Computed values

Compound, Space group, Theory, Remark, Result
YBiCo₂Se₅, Pm, r²SCAN+rVV10, -, crystallographic density Dx 6.23 g/cm3; signed distance to the hull of all other phases (positive above) 61 meV/atom; E_coh 4.18 eV per atom
orthorhombic antiperovskite Ba₃SiO (121) surface, -, r²SCAN+rVV10, perhaps lowered by a distortion, surface energy σ 0.6 J m⁻²
K₃Na(SeS)(CO₃), P3m1, r2SCAN meta-GGA, -, modulus of rigidity (G) 10 GPa; modulus of elasticity 25 GPa
InTaO, P4mm, r2SCAN meta-GGA, -, E_f -1.4 eV per atom